First-principles data

- HfMo2N3 (No. 8): PET-MAD-S 1.6 (machine-learned potential) (remark: without LO-TO splitting) ω_max(Γ) 566 cm⁻¹
- Li2NbAsO6 (No. 146): SevenNet-0 (machine-learned potential) (remark: without LO-TO splitting) ω_max(Γ) 706 cm⁻¹
- LaCeNiO4 (No. 107): PET-OMat-S (machine-learned potential) (remark: doubtful: it relaxed to a cell whose proportions differ from the given one's by over 8%; without LO-TO splitting) ω_max(Γ) 655 cm⁻¹
- Sc2Se3 (No. 166): DFT (LDA) (remark: without LO-TO splitting) ω_max(Γ) 299 cm⁻¹